Simulation summary

DFT-r2SCAN gives a Sb substitutional on S (Sb_{S}) (4-fold site) in magnesium tantalum sulfide MgTa2S4 (Imm2) (1 out of 20) a length of lattice vector a of 3.367 Å, a length of lattice vector b of 13.43 Å, a c lattice constant of 5.781 Å, an average bond length at the dopant site (4 nearest neighbors) of 2.772 Å and a change in average atomic volume of 1.814 %. DFT-r2SCAN predicts that the copper bismuth selenide Cu3BiSe4 (Pmm2) has a calculated band gap of 0.00 eV. DFT-PBEsol gives a Mn substitutional on Ni (Mn_{Ni}) in Ru-Ni-Al compound Ru3NiAl4 (I4/mmm) (1 out of 4) a length of lattice vector a of 4.181 Å, a c lattice constant of 11.82 Å, an average bond length at the dopant site (8 nearest neighbors) of 2.606 Å and a change in average atomic volume of 0.646 %. DFT-PBEsol gives the (100) surface of UVC2 (Pnma) (5.5 Å film) (remark: doubtful: differences from other cells or methods may come from unequal k-meshes, smearings or other settings) a maximum local spin moment of 1.059 μ_B. r²SCAN+D3(BJ) gives the niobium molybdenum vanadium sulfide Nb2MoVS8 (Pmm2) a length of lattice vector a of 3.267 Å, a length of lattice vector b of 12.14 Å and a c lattice constant of 5.649 Å. BEEF-vdW gives the (11-20) surface of Ni3Cu (R-3m) (4.9 Å film) a DOS within ~0.2 eV of EF of 1.623 states/eV per atom, a spin polarisation of the electronic states near the Fermi level of -78.93 % and a maximum local spin moment of 0.713 μ_B. DFT-r2SCAN gives Zn3S2Te (P63mc) an electron effective mass m* of 0.17 m_0. DFT-HSE06 gives the (010) facet of strontium lead selenide SrPb4Se5 (Immm) (12.2 Å thick film) an ionisation energy of 4.71 eV. DFT-r2SCAN predicts that P substituting for S (next to 3 Pt) in a sheet of VPt3S2Se6 (1 in 6) has a M_tot per cell of 2 μ_B and a maximum local spin moment of 1.276 μ_B. DFT-HSE06 gives Ir substituting for Sr in SrCu2O2 (I41/amd) (25% Ir) a calculated electronic gap between occupied and empty levels of 0.000 eV, a M_tot per cell of 3 μ_B and a maximum local spin moment of 1.667 μ_B. vdW-DF gives Sb substituting for S in Zn4SSe3 (P-43m) (1 in 4) (remark: doubtful: it includes the strain energy of another functional's geometry) a substitution energy E_sub of 3.06 eV. HLE16 gives the (11-20) facet of lithium silver carbide LiAgC2 (P-6m2) (9.4 Å thick film) an ionisation energy of 7.04 eV.